First-principles data

When (cyclopentadienyl)tris(dimethylamido)hafnium adsorbed on a full inhibitor layer of octylphosphonic acid (bound by OctPO3H2 → PC8H18O3* + ½ H2; 5.7 per nm²) on bare Ru(0001) (1.57 nm² cell) is calculated with r²SCAN+rVV10 (remark: not checked against measurements), the E$_{ads}$ of the molecule (negative = bound) is -0.50 eV.
When tricarbonyl(cycloheptatriene)molybdenum adsorbed on a full inhibitor layer of aniline (bound by aniline → C6H6N* + ½ H2; 2.7 per nm²) on W(110) (clean surface) (A = 1.48 nm² per cell) is calculated with rev-vdW-DF2//r²SCAN+rVV10 (remark: not checked against measurements), the E$_{ads}$ of the molecule (negative = bound) is -0.65 eV.